Calculated properties

With transition-state theory on r²SCAN+rVV10, we obtain for (cyclopentadienyl)tris(dimethylamido)hafnium adsorbed on a full inhibitor layer of 3-hexyne (bound by hexyne → C6H9* + ½ H2; 3.2 per nm²) on clean Ru(0001) surface (1.57 nm² cell) (remark: not checked against measurements; with estimated vibrations) a Arrhenius activation energy of molecular desorption (250 °C) of 0.75 eV, a log10 of the prefactor of molecular desorption in s⁻¹ (250 °C) of 19.1, a log10 of the rate constant of molecular desorption in s⁻¹ (150 °C) of 10.2, a log10 of the rate constant of molecular desorption in s⁻¹ (250 °C) of 11.9 and a log10 of the rate constant of molecular desorption in s⁻¹ (350 °C) of 13.1.
Calculations on MoCl5 adsorbed on clean W(110) surface (1.13 nm² cell) with transition-state theory on r²SCAN+rVV10 (remark: a lower, reacted state exists) yield a Arrhenius activation energy of molecular desorption (250 °C) of 6.68 eV, a log10 of the prefactor of molecular desorption in s⁻¹ (250 °C) of 18.2, a log10 of the rate constant of molecular desorption in s⁻¹ (150 °C) of -61.3, a log10 of the rate constant of molecular desorption in s⁻¹ (250 °C) of -46.1, a log10 of the rate constant of molecular desorption in s⁻¹ (350 °C) of -35.8 and a log10 of the rate constant of molecular desorption in s⁻¹ (450 °C) of -28.4.
Calculations on MoO2Br2 adsorbed on bare C54 TiSi$_2$(001) surface (1.57 nm² cell) with transition-state theory on rev-vdW-DF2//r²SCAN+rVV10 (remark: not checked against measurements; includes a rearrangement of the surface; the slab has a lower form) yield a Arrhenius activation energy of molecular desorption (250 °C) of 5.38 eV, a log10 of the rate constant of molecular desorption in s⁻¹ (150 °C) of -44.8, a log10 of the rate constant of molecular desorption in s⁻¹ (250 °C) of -32.5, a log10 of the rate constant of molecular desorption in s⁻¹ (350 °C) of -24.2 and a log10 of the rate constant of molecular desorption in s⁻¹ (450 °C) of -18.2.
With transition-state theory on rev-vdW-DF2//r²SCAN+rVV10, we obtain for (1-ethyl-1,4-cyclohexadiene)(ethylbenzene)ruthenium adsorbed on a-Si$_3$N$_4$ with 4.3 NH$_2$/nm² and 4.3 NH/nm² (1.16 nm² cell) (remark: not checked against measurements; crowded by its periodic images; one patch of a glass that a learned potential made; the slab has a lower form) a Arrhenius activation energy of molecular desorption (250 °C) of 0.77 eV, a log10 of the rate constant of molecular desorption in s⁻¹ (150 °C) of 8.9, a log10 of the rate constant of molecular desorption in s⁻¹ (250 °C) of 10.7, a log10 of the rate constant of molecular desorption in s⁻¹ (350 °C) of 11.9 and a log10 of the rate constant of molecular desorption in s⁻¹ (450 °C) of 12.7.
With transition-state theory on HSE06-D3(BJ)//r²SCAN+rVV10, we obtain for butylphosphonic acid adsorbed on amorphous SiO$_2$ with 4.1 OH/nm² (1.45 nm² cell) (remark: not checked against measurements; one patch of a glass that a learned potential made; the slab has a lower form) a Arrhenius activation energy of molecular desorption (250 °C) of 1.62 eV, a log10 of the rate constant of molecular desorption in s⁻¹ (150 °C) of 1.3, a log10 of the rate constant of molecular desorption in s⁻¹ (250 °C) of 5.0, a log10 of the rate constant of molecular desorption in s⁻¹ (350 °C) of 7.5 and a log10 of the rate constant of molecular desorption in s⁻¹ (450 °C) of 9.3.
Calculations on RuO4 adsorbed on a full inhibitor layer of hexafluoroacetylacetone (enol) (bound by Hhfac → C5HO2F6* + ½ H2; 2.7 per nm²), less one molecule per cell, on clean Cu(111) surface (1.48 nm² cell) with transition-state theory on r²SCAN+rVV10 (remark: not checked against measurements; with estimated vibrations) yield a Arrhenius activation energy of molecular desorption (250 °C) of 3.75 eV, a log10 of the prefactor of molecular desorption in s⁻¹ (250 °C) of 17.0, a log10 of the rate constant of molecular desorption in s⁻¹ (150 °C) of -27.6, a log10 of the rate constant of molecular desorption in s⁻¹ (250 °C) of -19.1 and a log10 of the rate constant of molecular desorption in s⁻¹ (350 °C) of -13.3.
With transition-state theory on r²SCAN+rVV10, we obtain for MoCl5 adsorbed on a full inhibitor layer of trichloro(propyl)silane (bound by Si(nPr)Cl3 + H* → SiC3H7Cl2* + HCl; 2.7 per nm²), less one molecule per cell, on amorphous Al$_2$O$_3$ with 7.2 OH/nm² (1.11 nm² cell) (remark: not checked against measurements; one patch of a glass that a learned potential made; the slab has a lower form; with estimated vibrations) a Arrhenius activation energy of molecular desorption (400 °C) of 1.37 eV, a log10 of the prefactor of molecular desorption in s⁻¹ (400 °C) of 18.4, a log10 of the rate constant of molecular desorption in s⁻¹ (250 °C) of 5.1, a log10 of the rate constant of molecular desorption in s⁻¹ (400 °C) of 8.1 and a log10 of the rate constant of molecular desorption in s⁻¹ (550 °C) of 10.0.
With transition-state theory on r²SCAN+rVV10, we obtain for PCl3 adsorbed on amorphous Si2N2O with 1.7 NH2, 3.4 OH and 3.4 NH per nm² (1.18 nm² cell) (remark: not checked against measurements; one patch of a glass that a learned potential made; the slab has a lower form) a Arrhenius activation energy of molecular desorption (250 °C) of 0.42 eV, a log10 of the prefactor of molecular desorption in s⁻¹ (250 °C) of 16.1, a log10 of the rate constant of molecular desorption in s⁻¹ (150 °C) of 11.0, a log10 of the rate constant of molecular desorption in s⁻¹ (250 °C) of 12.0, a log10 of the rate constant of molecular desorption in s⁻¹ (350 °C) of 12.7 and a log10 of the rate constant of molecular desorption in s⁻¹ (450 °C) of 13.1.
Calculations on MoCl5 adsorbed on a full inhibitor layer of butanal (bound by butanal → C4H7O* + ½ H2; 5.6 per nm²), less one molecule per cell, on bare (100) face of TiN (1.78 nm² cell) with transition-state theory on r²SCAN+rVV10 (remark: not checked against measurements; its electronic state is in doubt; the adsorbed precursor is ionized, so this holds only at about one per cell; with estimated vibrations) yield a Arrhenius activation energy of molecular desorption (400 °C) of 1.67 eV, a log10 of the prefactor of molecular desorption in s⁻¹ (400 °C) of 16.8, a log10 of the rate constant of molecular desorption in s⁻¹ (250 °C) of 0.7, a log10 of the rate constant of molecular desorption in s⁻¹ (400 °C) of 4.4 and a log10 of the rate constant of molecular desorption in s⁻¹ (550 °C) of 6.6.
With transition-state theory on ωB97M-V//r²SCAN+rVV10, we obtain for tetrakis(dimethylamido)hafnium adsorbed on a full inhibitor layer of benzenethiol (bound by PhSH + OH* → C6H5S* + H2O; 4.2 per nm²) on amorphous HfO2 with 6.7 OH per nm² (1.19 nm² cell) (remark: not checked against measurements; one patch of a glass that a learned potential made; with estimated vibrations) a Arrhenius activation energy of molecular desorption (250 °C) of 0.72 eV, a log10 of the rate constant of molecular desorption in s⁻¹ (150 °C) of 10.5 and a log10 of the rate constant of molecular desorption in s⁻¹ (250 °C) of 12.2.
With transition-state theory on optB88-vdW//r²SCAN+rVV10, we obtain for MoO2Cl2 adsorbed on a full inhibitor layer of benzotriazole (bound by benzotriazole → C6H5N3*; 2.0 per nm²), less one molecule per cell, on clean Mo(110) surface (1.54 nm² cell) (remark: not checked against measurements; with estimated vibrations) a Arrhenius activation energy of molecular desorption (400 °C) of 4.35 eV, a log10 of the rate constant of molecular desorption in s⁻¹ (250 °C) of -23.8, a log10 of the rate constant of molecular desorption in s⁻¹ (400 °C) of -14.4 and a log10 of the rate constant of molecular desorption in s⁻¹ (550 °C) of -8.5.
Calculations on (dimethylamino)trimethylsilane adsorbed on amorphous MoO$_3$ with 4.1 × 10¹⁴ OH/cm² (model of Mo native oxide) (1.46 nm² cell) with transition-state theory on r²SCAN+rVV10 (remark: not checked against measurements; a lower, reacted state exists; an electron probably moves on adsorption; one patch of a glass that a learned potential made; the adsorbed molecule is an ion) yield a Arrhenius activation energy of molecular desorption (250 °C) of 0.81 eV, a log10 of the prefactor of molecular desorption in s⁻¹ (250 °C) of 17.6, a log10 of the rate constant of molecular desorption in s⁻¹ (150 °C) of 8.0, a log10 of the rate constant of molecular desorption in s⁻¹ (250 °C) of 9.8, a log10 of the rate constant of molecular desorption in s⁻¹ (350 °C) of 11.1 and a log10 of the rate constant of molecular desorption in s⁻¹ (450 °C) of 11.9.
With transition-state theory on HSE06-D3(BJ)//r²SCAN+rVV10, we obtain for bis(ethylcyclopentadienyl)ruthenium adsorbed on a full inhibitor layer of aniline (bound by aniline + OH* → C6H6N* + H2O; 2.3 per nm²) on hydroxylated monoclinic ZrO2(-111), with 4.5 bridging OH per nm² (1.33 nm² cell) (remark: not checked against measurements; with estimated vibrations) a Arrhenius activation energy of molecular desorption (250 °C) of 1.00 eV, a log10 of the rate constant of molecular desorption in s⁻¹ (150 °C) of 6.3, a log10 of the rate constant of molecular desorption in s⁻¹ (250 °C) of 8.6 and a log10 of the rate constant of molecular desorption in s⁻¹ (350 °C) of 10.1.
Calculations on MoF6 adsorbed on AlN(0001), with NH2 on three in four of the top Al atoms and NH3 on the rest (1.00 nm² cell) with transition-state theory on ωB97M-V//r²SCAN+rVV10 (remark: not checked against measurements; includes a surface proton's move; the polar slab has an unscreened field) yield a Arrhenius activation energy of molecular desorption (250 °C) of 1.38 eV, a log10 of the rate constant of molecular desorption in s⁻¹ (150 °C) of 2.9, a log10 of the rate constant of molecular desorption in s⁻¹ (250 °C) of 6.0, a log10 of the rate constant of molecular desorption in s⁻¹ (350 °C) of 8.2 and a log10 of the rate constant of molecular desorption in s⁻¹ (450 °C) of 9.7.